Calculated properties

crystal  symmetry  case  theory  result
CuCrP2O8  P21/m  temp. 300 K  r2SCAN+U  lattice thermal conductivity 8.1 W/(m K); isotopically pure lattice thermal conductivity 8.2 W/(m K); lattice thermal conductivity in 100 nm grains 5.1 W/(m K); lattice thermal diffusivity 3.2 mm²/s; isochoric heat capacity 2.56 MJ/(m³ K); heat capacity weighted anharmonic linewidth percent of frequency 1.3
Eu3GaO6  Cmc21  at 600 K  r²SCAN  lattice thermal conductivity (a) 2.6 W/(m K); lattice thermal conductivity (b) 2.3 W/(m K); lattice thermal conductivity (c) 3.5 W/(m K)